We ran DFT-r2SCAN on an O atom (bonded to 3 In and 1 Zn; 3.64 Å from the defect) at an O vacancy (charge 0; the missing O was bonded to 2 In and 1 Ga; nearest metals Ga at 1.8 Å, In at 1.8 Å, In at 2.7 Å, Ga at 2.9 Å and Zn at 3.3 Å) in amorphous InGaZnO4 with a low mass density of 5.53 g cm⁻³ (remark: not checked against measurements; a learned potential made the glass; with the core hole its sign may differ) and found that its initial-state O 1s binding-energy shift (relative to its element's mean in the defect-free film) is -0.51 eV and its initial-state O 1s binding-energy shift (relative to the same atom without the defect) is 0.00 eV.